{"compound": "an isolated pair of neutral Be and Os atoms", "system": "lowest electronic state found, relative to the separate atoms", "method": "scalar-relativistic Hartree-Fock", "remark": "not checked against measurements", "E_int at R = 0.45 Å [eV]": 665.7, "E_int at R = 0.5 Å [eV]": 486.0, "E_int at R = 0.6 Å [eV]": 274.1}
{"compound": "isolated neutral Na–Se atom pair", "system": "lowest state found, E(AB) − E(A) − E(B)", "method": "scalar-relativistic MP2", "remark": "not checked against measurements", "E_int at R = 1.1 Å [eV]": 39.52, "E_int at R = 1.2 Å [eV]": 26.74, "E_int at R = 1.3 Å [eV]": 18.44, "E_int at R = 1.4 Å [eV]": 12.71, "E_int at R = 1.5 Å [eV]": 8.545, "E_int at R = 1.6 Å [eV]": 5.461}
{"compound": "Rh–Rh pair (neutral atoms, isolated)", "system": "lowest state found, E(AB) − E(A) − E(B)", "method": "scalar-relativistic CCSD(T)", "remark": "not checked against measurements", "E_int at R = 0.4 Å [eV]": 5562.0, "E_int at R = 0.45 Å [eV]": 3951.0, "E_int at R = 0.5 Å [eV]": 2904.5, "E_int at R = 0.6 Å [eV]": 1657.3, "E_int at R = 0.8 Å [eV]": 551.3, "E_int at R = 0.9 Å [eV]": 321.8}
{"compound": "isolated neutral Cs–Bi atom pair", "system": "lowest state found, E(AB) − E(A) − E(B)", "method": "scalar-relativistic ωB97M-V", "remark": "not checked against measurements", "E_int at R = 0.4 Å [eV]": 9535.1, "E_int at R = 0.45 Å [eV]": 6726.4, "E_int at R = 0.5 Å [eV]": 4904.6, "E_int at R = 0.6 Å [eV]": 2740.0, "E_int at R = 0.7 Å [eV]": 1607.4, "E_int at R = 0.8 Å [eV]": 995.8}
{"compound": "isolated neutral K–As atom pair", "system": "lowest state found, E(AB) − E(A) − E(B)", "method": "scalar-relativistic Hartree-Fock", "remark": "not checked against measurements", "E_int at R = 0.2 Å [eV]": 11538.3, "E_int at R = 0.25 Å [eV]": 7045.7, "E_int at R = 0.3 Å [eV]": 4566.9, "E_int at R = 0.35 Å [eV]": 3130.5, "E_int at R = 0.4 Å [eV]": 2250.4, "E_int at R = 0.45 Å [eV]": 1652.4}
{"compound": "an isolated pair of neutral K and Te atoms", "system": "lowest electronic state found, relative to the separate atoms", "method": "scalar-relativistic r2SCAN", "remark": "not checked against measurements", "E_int at R = 0.25 Å [eV]": 10199.3, "E_int at R = 0.3 Å [eV]": 6715.2, "E_int at R = 0.35 Å [eV]": 4530.8, "E_int at R = 0.4 Å [eV]": 3185.5, "E_int at R = 0.45 Å [eV]": 2319.1, "E_int at R = 0.5 Å [eV]": 1741.0}
{"compound": "isolated neutral H–N atom pair", "system": "lowest state found, E(AB) − E(A) − E(B)", "method": "scalar-relativistic LDA", "remark": "not checked against measurements", "E_int at R = 0.25 Å [eV]": 139.8, "E_int at R = 0.3 Å [eV]": 94.40, "E_int at R = 0.35 Å [eV]": 64.34, "E_int at R = 0.4 Å [eV]": 43.83, "E_int at R = 0.45 Å [eV]": 29.57, "E_int at R = 0.5 Å [eV]": 19.52}
{"compound": "an isolated pair of neutral Ti and Pb atoms", "system": "lowest electronic state found, relative to the separate atoms", "method": "scalar-relativistic MP2", "remark": "not checked against measurements; lacks spin-orbit coupling, which matters here; less sure, as one determinant describes the pair poorly", "E_int at R = 1.6 Å [eV]": 17.52, "E_int at R = 2.4 Å [eV]": -0.457}
{"compound": "isolated neutral V–Ru atom pair", "system": "lowest state found, E(AB) − E(A) − E(B)", "method": "scalar-relativistic MP2", "remark": "not checked against measurements; less sure, as one determinant describes the pair poorly", "E_int at R = 1.8 Å [eV]": -3.761}
{"compound": "isolated neutral Nb–Cd atom pair", "system": "lowest state found, E(AB) − E(A) − E(B)", "method": "scalar-relativistic PBE0", "remark": "not checked against measurements", "E_int at R = 0.7 Å [eV]": 968.4, "E_int at R = 0.8 Å [eV]": 570.5, "E_int at R = 0.9 Å [eV]": 344.7, "E_int at R = 1 Å [eV]": 216.0, "E_int at R = 1.1 Å [eV]": 139.7, "E_int at R = 1.2 Å [eV]": 92.59}
{"compound": "an isolated pair of neutral Mn atoms", "system": "lowest electronic state found, relative to the separate atoms", "method": "scalar-relativistic ωB97M-V", "remark": "not checked against measurements", "E_int at R = 1.8 Å [eV]": 3.427, "E_int at R = 2 Å [eV]": 2.240, "E_int at R = 2.2 Å [eV]": 1.352, "E_int at R = 2.4 Å [eV]": 1.080}